We ran PBEsol+D3(BJ) on a silver-for-zinc substitution (Ag_Zn) (site 3 of 3) in MgZn₂O₃ in Pmm2, No. 25 (x_Ag = 6.25%) and found that its net μ_spin per cell is 0.999 μ_B and its largest on-site spin moment is 0.278 μ_B.

We ran GGA-PBEsol on a nitrogen-for-oxygen substitution (N_O) (next to 1 Mg and 3 Zn) in MgZnO₂ in Pmn2₁, No. 31 (biaxial ε_∥ = +1% on (001) ≡ {100}_tet, 25% N) (remark: doubtful: the moment doesn't fit the electron count, so bands are partly filled on this k-mesh) and found that its net μ_spin per cell is 0.622 μ_B and its largest on-site spin moment is 0.260 μ_B.

When a hydrogen-for-oxygen substitution (H_O) in rubidium fluorosulfite in P2₁/m, No. 11 (x_H = 12.5%) is calculated with GGA-PBEsol, the net μ_spin per cell is 1 μ_B and the largest on-site spin moment is 0.189 μ_B.

We ran GGA-PBE on a neutral Li vacancy in ferroelectric LiNbO3 in R3c (40-atom cell) and found that its net μ_spin per cell is 1 μ_B and its largest on-site spin moment is 0.104 μ_B.

We ran PBEsol+U on a tin-for-antimony substitution (Sn_Sb) in a sheet of MnSb₂F₁₂ (x_Sn = 25%) and found that its net μ_spin per cell is 9 μ_B and its largest on-site spin moment is 4.656 μ_B.

When a strontium-for-cesium substitution (Sr_Cs) (7-fold site) in Cs₂SnSe₃ in C2/m, No. 12 (x_Sr = 25%) is calculated with r²SCAN, the net μ_spin per cell is 1 μ_B and the largest on-site spin moment is 0.220 μ_B.

When Ni substituting for Li (site 1 of 2) in Li2TaNbO6 in R3 (1 in 8) is calculated with r²SCAN, the net μ_spin per cell is 1 μ_B and the largest on-site spin moment is 1.456 μ_B.

When a neutral nitrogen-site vacancy (V_N) (next to 1 Al, 1 Ga and 2 Sc) in ScGaAl₂N₄ in Pm, No. 6 (+3% biaxial strain in the (010) plane ({11-20} of the parent hexagonal lattice), 32-atom supercell) is calculated with GGA-PBE, the net μ_spin per cell is 1 μ_B and the largest on-site spin moment is 0.125 μ_B.

When Ti substituting for Ga (next to 4 P) in In4Ga2P3Sb3 in P3m1 (25% Ti) is calculated with GGA-PBEsol, the net μ_spin per cell is 1.048 μ_B and the largest on-site spin moment is 0.715 μ_B.

When neutral selenium on the tungsten site (Se_W) (site 2 of 3) in W₃MoSSe₇ in P3m1, No. 156 (36-atom host supercell) is calculated with DFT-LDA, the net μ_spin per cell is 0.000 μ_B and the largest on-site spin moment is 0.000 μ_B.

When neutral gallium on the phosphorus site (Ga_P) in gallium phosphide in R3̄m, No. 166 (biaxially strained by +0.75% in the (0001) plane, cell of 28 atoms) is calculated with GGA-PBE, the net μ_spin per cell is 0.000 μ_B and the largest on-site spin moment is 0.000 μ_B.

When a neutral lanthanum-site vacancy (V_La) (site 2 of 2) in La₂HfWO₈ in Pc, No. 7 (24-atom host supercell) is calculated with GGA-PBE, the net μ_spin per cell is 2.999 μ_B and the largest on-site spin moment is 0.488 μ_B.